With rev-vdW-DF2, we obtain for the band of the Hf-O stretch of OH bonded to Hf (mixed with the Hf-O stretch of O bonded to Hf and Si; the lower in wavenumber of 2 such; one mode per cell) at the reacting site after the step Hf-O-H* + SiH(NMe2)3 → Hf-O-SiH(NMe2)2* + HNMe2 (earlier: HfCl4 binds at O-H and loses Cl as HCl, then H2O replaces the grafted group's Cl with OH, releasing HCl (three times)) on hydroxylated α-cristobalite SiO$_{2}$(101) (single silanols, 4.9 OH/nm²) (cell covering 1.6 square nanometres) (remark: not checked against measurements; the product may have lower forms; less sure, as it couples to atoms that were held) an I$_{IR}$ per cell (E ⊥ surface) of 11 km/mol.